First-principles data

Task: estimate the HSE06 ΔSCF on r2SCAN geometries result for an O atom (of a hydroxyl; neighbours In at 2.11 Å (which has 6 O), In at 2.14 Å (6 O); H at 0.980 Å; 0.98 Å from the defect) at interstitial H (charge +1; as a hydroxyl; nearest metals In at 2.6 Å, Zn at 2.6 Å, In at 2.6 Å, Ga at 2.7 Å and Zn at 2.9 Å) in non-crystalline InGaZnO4 formed by cooling at 3 kelvin per picosecond (remark: a learned potential made the glass; includes a lasting rearrangement of the glass; without the cell's charged background, about 0.2 eV higher per unit of positive charge).
Answer: XPS chemical shift ΔE_b of the O 1s level relative to its mean in the defect-free film 1.06 eV

Q: What does HSE06 ΔSCF on r2SCAN+rVV10 geometries give for an O atom (bonded to P, and to Si of the surface) of intact adsorbed BuPO3H2 on amorphous SiO2 after drying, with 1.4 free OH/nm² and exposed, strained Si centers (0.69 nm⁻² coverage) (remark: not checked against measurements; one small patch, and a learned potential made the glass; the surface is metastable, as it has a lower form; at best metastable, as a reacted form is lower)?
A: The core-level O 1s binding-energy shift (relative to O bonded to P in gaseous BuPO3H2) is 2.38 eV.

Q: What does PBEsol ΔSCF on HSE06 geometries give for an O atom (bonded to 2 Hf at 1.97 to 2.64 Å and 1 Zr at 2.03 Å; 2.7 Å from the defect's centre; 3.1 Å into the orthorhombic Hf0.5Zr0.5O2 from the interface) at an O vacancy (charge 0; 5.7 Å into the orthorhombic Hf0.5Zr0.5O2 from the interface) in a stack of orthorhombic Hf0.5Zr0.5O2(100) film on an amorphous SiO2 substrate (remark: atoms' shifts narrowly missed their lab check; one small model of the interface; the alloy is an ordered stand-in)?
A: The core-level O 1s binding-energy shift (relative to the mean line inside the orthorhombic Hf0.5Zr0.5O2 without the defect) is -0.63 eV, the initial-state part of the O 1s shift (relative to the mean line inside the orthorhombic Hf0.5Zr0.5O2 without the defect) is -0.45 eV and the final-state contribution to the O 1s core-level shift relative to the average line inside defect-free orthorhombic Hf0.5Zr0.5O2 is -0.18 eV.

Task: estimate the r2SCAN ΔSCF on HSE06 geometries result for an O atom (bonded to 2 Si at 1.62 to 1.69 Å with an angle of 140°; 3.4 Å from the defect's centre; 1.0 Å into the amorphous SiO2 from the Si0.75Ge0.25/SiO2 interface at the channel's upper face) at a Si dangling bond (backed by two Si and one Ge) (charge -1; 0.1 Å into the Si0.75Ge0.25 from the Si0.75Ge0.25/SiO2 interface at the channel's upper face) in a stack of HfO2/SiO2 on strained Si0.75Ge0.25(001) with the in-plane lattice constant of Si (remark: atoms' shifts narrowly missed their lab check; one small model of the interface; the alloy is an ordered stand-in).
Answer: ΔE_B(O 1s) relative to the same atom in the defect-free system -0.51 eV

Q: What does HSE06 ΔSCF on r2SCAN geometries give for a hydroxyl's O at interstitial H (charge +1) in a-InGaZnO (In:Ga:Zn = 5:1:3) (remark: a learned potential made the glass; without the cell's charged background, about 0.2 eV higher per unit of positive charge; some sites aren't minima in HSE06; some sites include a lasting rearrangement of the glass)?
A: The ΔE_B(O 1s) relative to the O average in the defect-free film (mean of 16 sites) is 1.43 eV, the O 1s BE shift vs. the defect-free film's O mean (lowest of 16 sites) is 0.68 eV, the O 1s chemical shift with respect to the average O 1s binding energy in the defect-free film, highest of 16 sites is 2.08 eV, the average O 1s BE shift for the 6 sites with 2 In and 1 Zn nearest neighbors (vs. the O mean in the defect-free film) is 1.42 eV and the ΔE_B(O 1s) relative to the O average in the defect-free film (mean of the 5 sites coordinated to 3 In) is 1.41 eV.

Q: What does r2SCAN ΔSCF give for an O atom (neighbours In at 2.17 Å (which has 5 O), In at 2.18 Å (4 O), In at 2.25 Å (6 O), In at 2.51 Å (6 O); 2.57 Å from the defect) at an O vacancy holding one H (charge +1; as H on metal; the missing O was bonded to 3 In; nearest metals In at 2.0 Å, In at 2.1 Å, In at 2.5 Å, Ga at 3.2 Å and In at 3.5 Å) in amorphous In-Ga-O with In:Ga = 1:1 (remark: not checked against measurements; a learned potential made the glass; without the cell's charged background, about 0.2 eV higher per unit of positive charge)?
A: The XPS chemical shift ΔE_b of the O 1s level relative to its mean in the defect-free film is 0.06 eV.

Task: estimate the PBEsol ΔSCF on HSE06 geometries result for an O atom (bonded to 3 Zn at 1.90 to 2.03 Å and 1 Hf at 2.42 Å; 2.6 Å from the defect's centre; 1.2 Å into the amorphous InGaZn4O7 from the interface) at an O vacancy with added NH (charge 0; 1.2 Å into the amorphous InGaZn4O7 from the interface) in a stack of all-amorphous HfO2-on-InGaZn4O7 stack (remark: atoms' shifts narrowly missed their lab check; one small model of the interface).
Answer: ΔE_B(O 1s) relative to the same atom in the defect-free system -0.03 eV, initial-state O 1s binding energy shift relative to the same atom in the defect-free structure 0.01 eV and ΔE_B^final(O 1s), screening term only, vs. the same atom without the defect -0.04 eV

Q: What does HSE06 ΔSCF on r2SCAN geometries give for an O atom (neighbours Ga at 1.87 Å (which has 5 O), In at 2.06 Å (6 O), In at 2.10 Å (5 O)) in a-InGaZnO (In:Ga:Zn = 2:1:1) (sample 3, generated by quenching, no defect introduced) (remark: not checked against measurements; a learned potential made the glass)?
A: The XPS chemical shift ΔE_b of the O 1s level relative to its mean in the defect-free film is -0.09 eV.

Q: What does HSE06 ΔSCF give for an O atom (bonded to 1 Si at 1.61 Å and 2 Hf at 2.20 to 2.34 Å; 4.7 Å from the defect's centre; 0.2 Å into the monoclinic HfO2 from the interface) at an O vacancy with 2 La in place of 2 Hf beside it (charge -2; 1.0 Å into the monoclinic HfO2 from the interface) in a stack of (001)-oriented monoclinic HfO2 on amorphous SiO2 (remark: atoms' shifts narrowly missed their lab check; one small model of the interface; includes a wider rearrangement of the stack)?
A: The O 1s binding energy shift with respect to the average peak position within the monoclinic HfO2 without the defect is 0.08 eV.

Task: estimate the HSE06 ΔSCF on r2SCAN geometries result for an O atom (neighbours Zn at 1.93 Å (which has 4 O), Zn at 1.99 Å (4 O), Zn at 2.00 Å (4 O), In at 2.14 Å (5 O); 2.71 Å from the defect) at interstitial H (charge -1; as H on metal; nearest metals Zn at 1.8 Å, In at 1.9 Å, Zn at 3.0 Å, Zn at 3.1 Å and In at 3.2 Å) in a-InGaZnO (In:Ga:Zn = 4:2:3) (remark: not checked against measurements; a learned potential made the glass; usually not the lowest form at this charge; without the cell's charged background, about 0.2 eV higher per unit of positive charge).
Answer: XPS chemical shift ΔE_b of the O 1s level relative to its mean in the defect-free film -0.07 eV

Q: What does r2SCAN ΔSCF on HSE06 geometries give for an O atom (bonded to 2 Ga at 1.93 to 1.99 Å and 2 Zn at 2.11 Å; 3.9 Å from the defect's centre; 3.9 Å into the amorphous InGaZnO4 from the interface) at N on O's site with added H (charge 0; 0.6 Å into the amorphous InGaZnO4 from the interface) in a stack of bilayer model 2 of a-SiO2 on top of a-InGaZnO4 (remark: atoms' shifts narrowly missed their lab check; one small model of the interface)?
A: The O 1s binding energy shift relative to the average inside the defect-free amorphous InGaZnO4 is 0.66 eV.

Q: What does LAK ΔSCF on r2SCAN geometries give for an O atom (neighbours Ga at 1.89 Å (which has 5 O), Ga at 2.07 Å (5 O), In at 2.09 Å (5 O), In at 2.22 Å (6 O); 3.97 Å from the defect) at an O vacancy (charge +2; the missing O was bonded to 2 In and 1 Ga; nearest metals Ga at 2.1 Å, In at 2.4 Å, In at 2.7 Å, Ga at 3.0 Å and Ga at 3.4 Å) in amorphous In-Ga oxide (In:Ga = 1:2) (remark: not checked against measurements; a learned potential made the glass; without the cell's charged background, about 0.2 eV higher per unit of positive charge)?
A: The XPS chemical shift ΔE_b of the O 1s level relative to its mean in the defect-free film is 0.29 eV.

Q: What does r2SCAN ΔSCF give for the O-Cl pair (O_{Se}–Cl_{Se}) in 2H-tungsten(IV) selenide (P63/mmc) (2H polytype, at the measured lattice, charge +1, atom: O with 3 W at 2.06 to 2.07 Å, part of the defect) (remark: such values missed their lab check)?
A: The O 1s binding energy minus that of oxygen substituting for selenium in charge state 0 is 0.60 eV, the initial-state contribution to the O 1s core-level shift relative to substitutional O on the Se site in charge state 0 is 0.56 eV and the final-state contribution to the O 1s core-level shift relative to O on the Se site in charge state 0 is 0.04 eV.

Task: estimate the RPBE ΔSCF on r2SCAN+rVV10 geometries result for an O atom (in ClMoO2; bonded to Mo, and to W of the surface) of the adsorbed product of the step MoO2Cl2 → MoO2Cl* + Cl* on clean W(110) surface (0.88 nm⁻² coverage) (remark: not checked against measurements; the product may have lower forms).
Answer: ΔE_B(O 1s) relative to Mo-bonded O in MoO2Cl2 gas with the surface's pre-adsorption work function added -3.55 eV

Q: What does HSE06 ΔSCF give for an O atom (bonded to 3 Al at 1.84 to 1.92 Å and 1 Hf at 2.53 Å; 1.3 Å into the amorphous Al2O3 from the interface) in a stack of amorphous HfO2 on amorphous Al2O3 (remark: atoms' shifts narrowly missed their lab check; one small model of the interface; the band offset between the layers probably has the wrong sign)?
A: The E_B − ⟨E_B⟩ for O 1s (average taken inside the amorphous HfO2) is 0.83 eV.

Q: What does r2SCAN ΔSCF on r2SCAN+rVV10 geometries give for an O atom (in CO; bonded to C; one of 2 alike) of reacted Mo(CO)6 (split into C4MoO4 (on Ir) and 2 × CO (on Ir)) on clean Ir(111) surface (0.98 nm⁻² coverage) (remark: not checked against measurements; other products may be lower)?
A: The O 1s binding energy plus the adsorbate-free surface's work function, minus the 1s binding energy of O bonded to C in gaseous hexacarbonylmolybdenum is -2.19 eV, the initial-state part of the O 1s shift (relative to O bonded to C in gaseous hexacarbonylmolybdenum, after adding the adsorbate-free surface's work function) is -0.11 eV and the final-state (screening) part of the O 1s shift (relative to O bonded to C in gaseous hexacarbonylmolybdenum, after adding the adsorbate-free surface's work function) is -2.08 eV.

Task: estimate the r2SCAN ΔSCF result for Si on Hf's site next to interstitial H in monoclinic HfO2 (P21/c) (charge -1, atom: O with 1 Si at 1.63 Å and 2 Hf at 2.10 to 2.20 Å, 1.6 Å from the defect) (remark: such values missed their lab check).
Answer: O 1s BE shift referenced to the same crystallographic site in the pristine host 0.96 eV, O 1s core-level shift with respect to the site-averaged pristine bulk value 0.71 eV, O 1s BE shift due to initial-state effects, relative to the same lattice site in the pristine bulk 0.46 eV and screening contribution to the O 1s binding-energy shift with respect to the corresponding site in the pristine crystal 0.50 eV

Task: estimate the LAK ΔSCF on r2SCAN geometries result for an O atom (of a hydroxyl; neighbours In at 2.14 Å (which has 5 O), In at 2.31 Å (6 O), In at 2.38 Å (6 O); H at 0.977 Å; 0.98 Å from the defect) at an O vacancy holding two H (charge +2; as one H on metal and a hydroxyl; the missing O was bonded to 2 In, 1 Ga and 1 Zn; nearest metals Ga at 1.8 Å, In at 2.2 Å, Zn at 2.5 Å, In at 2.5 Å and In at 3.6 Å) in a-InGaZnO (In:Ga:Zn = 2:3:1) (remark: a learned potential made the glass; without the cell's charged background, about 0.2 eV higher per unit of positive charge).
Answer: XPS chemical shift ΔE_b of the O 1s level relative to its mean in the defect-free film 1.67 eV

Q: What does r2SCAN ΔSCF on HSE06 geometries give for an O atom (bonded to 3 Hf at 2.02 to 2.35 Å; 5.9 Å into the amorphous HfO2 from the interface) in a stack of HfO2 layer on the (001) surface of germanium (remark: atoms' shifts narrowly missed their lab check; one small model of the interface)?
A: The E_B − ⟨E_B⟩ for O 1s (average taken inside the amorphous HfO2) is -0.37 eV.

Q: What does PBEsol ΔSCF on HSE06 geometries give for an O atom (bonded to 2 Si at 1.64 Å with an angle of 143°; 5.1 Å into the amorphous SiO2 from the interface) in a stack of (001)-oriented monoclinic ZrO2 on amorphous SiO2 (remark: atoms' shifts narrowly missed their lab check; one small model of the interface; includes this model's interface dipole)?
A: The O 1s core-level shift relative to the mean binding energy inside the monoclinic ZrO2 is 2.15 eV, the initial-state part of the O 1s shift (relative to the mean line inside the monoclinic ZrO2) is 0.35 eV and the final-state (screening) part of the O 1s shift (relative to the mean line inside the monoclinic ZrO2) is 1.80 eV.

Task: estimate the r2SCAN ΔSCF result for an O atom (of a hydroxyl; neighbours Zn at 1.99 Å (which has 4 O), In at 2.13 Å (5 O), Zn at 2.41 Å (5 O); H at 1.000 Å; 1.0 Å from the defect) at interstitial H (charge +1; as a hydroxyl; nearest metals Zn at 2.4 Å, Zn at 2.4 Å, In at 2.6 Å, Zn at 2.8 Å and Zn at 2.9 Å) in a-InGaZnO (In:Ga:Zn = 3:1:1) (remark: a learned potential made the glass; without the cell's charged background, about 0.2 eV higher per unit of positive charge).
Answer: XPS chemical shift ΔE_b of the O 1s level relative to its mean in the defect-free film 1.35 eV

Task: estimate the RPBE ΔSCF on r2SCAN+rVV10 geometries result for an O atom (bonded to H and C, and to Mo of the surface) of intact adsorbed BuOH on clean Mo(110) surface (0.89 nm⁻² coverage) (remark: not checked against measurements).
Answer: core-level O 1s binding-energy shift (relative to O bonded to H and C in gaseous BuOH, after adding the adsorbate-free surface's work function) -0.71 eV

Q: What does PBEsol ΔSCF on r2SCAN+rVV10 geometries give for an O atom (in C5H2F5O2; bonded to H and C, and to Ti of the surface; donating an H bond to O) of reacted hexafluoroacetylacetone (enol) (split into C5H2F5O2 (on Ti) and F (on Ti)) on bare TiN(100) surface (0.86 nm⁻² coverage) (remark: not checked against measurements; other products may be lower)?
A: The core-level O 1s binding-energy shift (relative to O bonded to H and C in gaseous Hhfac, after adding the adsorbate-free surface's work function) is -3.52 eV.

Task: estimate the r2SCAN ΔSCF result for an O atom (of a hydroxyl; neighbours Zn at 2.07 Å (which has 4 O), In at 2.16 Å (5 O), In at 2.20 Å (6 O); H at 0.966 Å; 0.97 Å from the defect) at interstitial H (charge +1; as a hydroxyl; nearest metals Zn at 2.5 Å, Zn at 2.6 Å, In at 2.6 Å, In at 2.6 Å and Zn at 2.8 Å) in amorphous In-Zn-O with In:Zn = 1:2 (remark: a learned potential made the glass; without the cell's charged background, about 0.2 eV higher per unit of positive charge).
Answer: XPS chemical shift ΔE_b of the O 1s level relative to its mean in the defect-free film 2.34 eV

Q: What does PBEsol ΔSCF on HSE06 geometries give for an O atom (bonded to 1 H at 0.97 Å and 2 In at 2.11 to 2.14 Å; bonded to the added H; 5.0 Å into the amorphous InGaZnO4 from the interface) at interstitial H (charge +1; 5.8 Å into the amorphous InGaZnO4 from the interface) in a stack of all-amorphous HfO2-on-InGaZnO4 stack (remark: atoms' shifts narrowly missed their lab check; one small model of the interface; includes a wider rearrangement of the stack)?
A: The ΔE_B(O 1s) relative to the same atom in the defect-free system is 1.68 eV, the initial-state O 1s binding energy shift relative to the same atom in the defect-free structure is 0.92 eV and the ΔE_B^final(O 1s), screening term only, vs. the same atom without the defect is 0.76 eV.

Task: estimate the r2SCAN ΔSCF result for an O atom (neighbours Ga at 1.84 Å (which has 4 O), Ga at 1.90 Å (5 O), Ga at 1.91 Å (3 O); 3.06 Å from the defect) at an O vacancy (charge 0; the missing O was bonded to 3 Ga; nearest metals Ga at 1.5 Å, Ga at 1.7 Å, Ga at 2.2 Å, Ga at 3.3 Å and Ga at 3.5 Å) in amorphous Ga2O3 (remark: not checked against measurements; a learned potential made the glass).
Answer: XPS chemical shift ΔE_b of the O 1s level relative to its mean in the defect-free film 0.01 eV

Q: What does r2SCAN ΔSCF give for an O atom (neighbours Zn at 1.89 Å (which has 3 O), In at 2.09 Å (4 O), In at 2.13 Å (6 O); 3.0 Å from the defect) at an O vacancy holding one H (charge -1; as H on metal; the missing O was bonded to 1 In and 3 Zn; nearest metals Zn at 2.0 Å, Zn at 2.1 Å, Zn at 2.4 Å, In at 2.5 Å and Zn at 3.1 Å) in amorphous In-Zn-O with In:Zn = 1:3 (remark: not checked against measurements; a learned potential made the glass; it may ionize in a larger cell; metals trap two of the electrons, and in HSE06 such forms are almost never as stable as charge +1; includes a lasting rearrangement of the glass; without the cell's charged background, about 0.2 eV higher per unit of positive charge)?
A: The XPS chemical shift ΔE_b of the O 1s level relative to its mean in the defect-free film is -0.66 eV.

Task: estimate the r2SCAN ΔSCF result for the H-vacancy pair (H_{i}–V_{O}) in rutile tin(IV) oxide (charge +1, atom: O with 3 Sn at 2.05 to 2.10 Å, 2.6 Å from the defect) (remark: such values missed their lab check; the H fills the vacancy).
Answer: O 1s binding energy shift with respect to the pristine bulk 0.56 eV, initial-state term of ΔE_B(O 1s) (defective minus perfect crystal) 0.69 eV and screening contribution to the O 1s binding-energy shift with respect to the pristine crystal -0.13 eV

Q: What does r2SCAN ΔSCF on HSE06 geometries give for an O atom (bonded to 1 H at 0.99 Å, 1 Ga at 1.88 Å and 1 In at 2.23 Å; bonded to the added H; 3.8 Å into the amorphous InGaZnO4 from the interface) at interstitial H (charge +1; 4.7 Å into the amorphous InGaZnO4 from the interface) in a stack of all-amorphous Al2O3-on-InGaZnO4 stack (remark: atoms' shifts narrowly missed their lab check; one small model of the interface; includes a wider rearrangement of the stack; not converged with the cell's size)?
A: The ΔE_B(O 1s) relative to the same atom in the defect-free system is 1.68 eV.

Task: estimate the PBEsol ΔSCF on r2SCAN geometries result for the O-N pair (O_{i}–N_{i}) in 4H-carborundum (P63mc) (4H polytype, charge -1, on the C site with 4 Si at 1.88 to 1.90 Å, atom: O with 1 C at 1.44 Å and 3 Si at 1.84 to 2.00 Å, part of the defect) (remark: such values missed their lab check).
Answer: O 1s binding energy minus that of oxygen substituting for carbon in charge state +2 -3.06 eV

Q: What does LAK ΔSCF on r2SCAN geometries give for an O atom (neighbours Ga at 1.89 Å (which has 4 O), Zn at 2.06 Å (4 O), In at 2.11 Å (5 O), In at 2.54 Å (6 O); 3.25 Å from the defect) at interstitial H (charge -1; as H on metal; nearest metals Zn at 1.5 Å, Ga at 2.1 Å, In at 3.3 Å, Zn at 3.4 Å and Ga at 3.5 Å) in amorphous In-Ga-Zn oxide (In:Ga:Zn = 1:2:1) (remark: not checked against measurements; a learned potential made the glass; usually not the lowest form at this charge; includes a lasting rearrangement of the glass; without the cell's charged background, about 0.2 eV higher per unit of positive charge)?
A: The XPS chemical shift ΔE_b of the O 1s level relative to its mean in the defect-free film is 0.02 eV.

Q: What does r2SCAN ΔSCF give for the O-Ge pair (O_{N}–Ge_{Ga}) in wurtzite gallium mononitride (charge 0, atom: O with 3 Ga at 1.88 to 1.89 Å, part of the defect) (remark: such values missed their lab check)?
A: The O 1s binding energy minus that of oxygen substituting for nitrogen in charge state +1 is -1.96 eV, the initial-state contribution to the O 1s core-level shift relative to substitutional O on the N site in charge state +1 is -2.12 eV and the final-state contribution to the O 1s core-level shift relative to O on the N site in charge state +1 is 0.16 eV.